Calculated properties

AlN (space group Fm-3m), -3% biaxial strain in the (110) plane by DFT-PBEsol => lowest optical phonon frequency at Γ (imaginary shown as negative) 493.4 cm^-1, mean high-frequency relative permittivity 5.011, Tr(κ_L)/3 at room temperature 122.0 W m⁻¹ K⁻¹, mean phonon thermal conductivity κ_ph at room temperature, excluding phonon-isotope scattering 122.2 W m⁻¹ K⁻¹, directionally averaged long-wavelength refractive index 2.239 [experiment: unstrained AlN (P63mc): electronic permittivity 4.6; unstrained AlN (wurtzite, P63mc): thermal conductivity 2.85 W/(cm K), or 285 W/(m K) (300 K, highest measured value), refractive index 2.15 (300 K, infrared)]
Lu3SeS2 (space group P-3m1) by DFT-PBEsol => average volume per atom 20 Å^3/atom
Ra2SrBr6 (space group P-62m) by WC => calculated minimum vertical band gap 3.500 eV
In3Al2P4N (space group R3m) by DFT-r2SCAN => volumetric mass density 4.154 g/cm3, mean nearest-neighbour (NN) spacing 2.319 Å, cell length a 3.921 Å, cell parameter along the c axis 48.30 Å, avg. NN distance at the N site (4 neighbors) 2.203 Å
HfPdNi2Ge2 (space group P4mm), +3% biaxial strain in the (001) plane, other dimensions held by DFT-r2SCAN => strain-induced change in total energy 23.57 meV per atom, direction-averaged in-plane stress σ_ip (positive for tension) 7.904 GPa
TiTaRuAl (space group Pmmm) by HISS => electronic density of states near the Fermi level (within about 0.2 eV) 0.482 states/eV per atom, mean magnitude of the group velocity on the Fermi surface 5.255 10⁵ m/s
Sc2S2Se (space group Immm) by rev-vdW-DF2 (remark: without LO-TO splitting) => highest optical phonon frequency at Γ 330 cm^-1
CeCoSi3 (space group Fmm2) by r2SCAN+rVV10 => electronic density of states near the Fermi level (within about 0.4 eV) 1.153 states/eV per atom
SrHfPd2Al (space group I-4m2) by LAK => formation enthalpy -0.5 eV per atom
Sn3Pb5 (space group P-43m) by MS1 => formation enthalpy 0.1 eV per atom
InGa3Al2N6 (space group C222) by DFT-PBEsol => bulk modulus 182 GPa
CaC2-type YC2, +2% uniaxial strain along [110] by HISS => calculated band gap 0.0 eV [experiment: unstrained YC2 (CaC2 type (C11a), body-centred tetragonal, I4/mmm): band gap 0 eV (a metal, no gap)]
Mg5ZnS3Se3 (space group R3) by DFT-HSE06 => calculated band gap 3.6 eV
SrSi2-type BaSi2, +1% uniaxial strain along [001] by DFT-PBEsol => lowest optical phonon frequency at Γ (imaginary shown as negative) 54.54 cm^-1
Y2C (space group Cmcm) by WC (remark: doubtful: it includes the strain energy of another functional's geometry) => formation enthalpy -0.3 eV per atom
Y2ScInN4 (space group Cmmm), +1.2% biaxial strain in the (001) plane by DFT-HSE06 => calculated minimum vertical band gap 1.842 eV
MgHgS2 (space group R3m) by DFT-PBEsol => reciprocal of the direction-averaged inverse hole effective mass 0.265 m0, G_VRH 16.50 GPa, modulus of elasticity (Hill average) 45.26 GPa, c11 88.81 GPa, c12 49.72 GPa
MgZn6O7 (space group R3m) by r2SCANh => calculated band gap 2.2 eV
Mg3ZnSi2O8 (space group Cm), +1% uniaxial strain along [001] by DFT-HSE06 => average volume per atom 9 Å^3/atom
Heusler MnPd2In, +0.75% biaxial strain in the (001) plane by DFT-PBEsol => lowest optical phonon frequency at Γ (imaginary shown as negative) 117.4 cm^-1
Mo6CuAl (space group Pm-3) by DFT-r2SCAN (remark: doubtful) => electronic density of states near the Fermi level (within about 0.2 eV) 0.526 states/eV per atom
Ca3La3Rh3PdPt2 (space group C2) by DFT-HSE06 => electronic density of states near the Fermi level (within about 0.4 eV) 0.261 states/eV per atom, ΔE_mix vs. Amm2 CaLaRhPt and Amm2 CaLaRhPd -1.992 meV per atom
CdZn5Se2Te4 (space group P3m1) by PET-OMAD-S (machine-learned potential) => lowest optical phonon frequency at Γ (imaginary shown as negative) 23.93 cm^-1, Tr(κ_L)/3 at room temperature 6.221 W m⁻¹ K⁻¹, basal-plane (⊥ c) lattice thermal conductivity at room temperature 6.604 W m⁻¹ K⁻¹, c-axis component of the lattice thermal conductivity tensor at room temperature 5.454 W m⁻¹ K⁻¹, mean phonon thermal conductivity κ_ph at room temperature, excluding phonon-isotope scattering 6.402 W m⁻¹ K⁻¹
BiSeO (space group I4/mmm) by SG4 => electron effective mass m* 0.25 m0